Computed values

IrBiTe (P21/c)
functional: HSE06 hybrid DFT
computed band gap: 0.0 eV

Zr5SbAs2 (I4/mcm)
functional: r2SCAN meta-GGA
states at the Fermi level per eV per atom of its element (Zr 4d): 0.62
states at the Fermi level per eV per atom of its element (Sb 5s): 0.007
states at the Fermi level per eV per atom of its element (Sb 5p): 0.051
states at the Fermi level per eV per atom of its element (As 4s): 0.007
states at the Fermi level per eV per atom of its element (As 4p): 0.064

Zn2Au5Sr (Immm)
functional: r2SCAN meta-GGA
absorption of a small sphere in water (400 to 700 nm): 27 μm²/μm³
absorption of a small sphere in water (700 to 1350 nm): 3.1 μm²/μm³

SnTi2CaO6 (Amm2)
functional: r2SCAN meta-GGA
gap slope with pressure: -44.9 meV/GPa
computed gap slope with log volume: 3.64 eV
computed least direct gap slope with log volume: 3.64 eV
hydrostatic bulk modulus: 81.1 GPa